Computed values

## B1 barium oxide, H interstitial, in the growth that favours it most
r2SCAN with HSE06 band edges results
formation energy with Fermi level in mid gap: 0.38 eV

## monoclinic ZrO2 (P21/c), Ge on Zr's site next to Si on Zr's site
hybrid DFT (HSE06) results
remark: some electrons of Ge_Zr–Si_Zr(-4) may be the host's own; a level of Ge_Zr–Si_Zr may be missing; shallow levels aren't counted
lowest stable charge: -4 e

## MnPtS4 (C2/m)
r2SCAN with spin–orbit coupling results
orbital moments (spins along b, Mn): 0.002 μB
orbital moments (spins along a, Mn): -0.004 μB

## Sr3In4Pb (Cmcm), holes
HSE06 with spin–orbit coupling results
Seebeck coefficient at 300 K (doping 1e+18 per cm³): 3 μV/K
Seebeck coefficient at 300 K (doping 1e+19 per cm³): 3 μV/K

## Sr2IrZn3Ga4 (P-4m2)
DFT (r2SCAN) results
field gradient Vzz (Ir): -7.23 ×10²¹ V/m²
field gradient's asymmetry (Ir): 0.00

## MgAlF6 (Fm-3m)
hybrid DFT (HSE06) results
sizes of the largest moments within atomic spheres (F): 0.17 μB

## AuBS2 (C2/c), 197Au Mössbauer spectrum
r2SCAN+rVV10 results
quadrupole splitting (Au): -4.64 mm/s
field gradient Vzz (Au): -43.7 ×10²¹ V/m²
field gradient's asymmetry (Au): 0.07

## LaAuGa3 (I4mm)
DFT (r2SCAN) results
field gradient Vzz (Au): -3.56 ×10²¹ V/m²
field gradient's asymmetry (Au): 0.00

## monolayer GeBi2Te4 stacked on monolayer WSe2
r2SCAN+rVV10 with HSE06 band edges results
remark: this method failed a lab check: barrier for holes
hole barrier from the lower sheet into the upper: 0.055 eV

## amorphous N0.5714Si0.4286, Ag interstitial, mean over sites, Fermi level at the valence band's top, against fcc Ag
DFT (r2SCAN) results
remark: the same calculation in HSE06 failed its lab check in oxides; a learned potential made the glass
formation energy (charge +3): 1.63 eV

## TiNi4Pt (P6/mmm)
DFT (r2SCAN) results
remark: The state that began with all its spins parallel has moments of quite other sizes, and lies 0.61 meV per spin above this order in r2SCAN, which is far more than in the model. So its spins don't follow the model, and none of these values can be relied on
Curie Weiss temperature: 396 K

## Mo2NiPd6 (Fmmm)
r2SCAN with spin–orbit coupling results
orbital moments (spins along c, Mo): 0.002 μB
orbital moments (spins along b, Mo): 0.004 μB